Simulation summary

HSE gives a barium hexafluorotitanate(11-20) slab in R-3m (slab thickness = 11.1 Å) a mean NN distance of 1.975 angstrom, a film thickness (nucleus to nucleus) of 10.04 angstrom and a shortest interatomic distance of 1.829 angstrom.
r²SCAN gives a Nb₂WMo₄(100) slab in Fmm2 (slab thickness = 4.7 Å) a mean NN distance of 2.525 angstrom, a film thickness (nucleus to nucleus) of 3.109 angstrom and a shortest interatomic distance of 2.430 angstrom.
r²SCAN predicts that the (010) surface of TiNbMoCo in Imm2 (4.3 Å film) has a mean NN distance of 2.425 angstrom, a film thickness (nucleus to nucleus) of 2.544 angstrom and a shortest interatomic distance of 2.336 angstrom.
GGA-PBEsol predicts that a (001) film of CuBiO₃ (slab thickness of about 13 Å, indexed in the ordered cell, Bi atoms nearest the surface replaced with P) has a mean NN distance of 1.824 angstrom, a distance between the outermost atomic planes of 11.18 angstrom and a dNN between a substituted site and the rest of the film of 1.605 angstrom.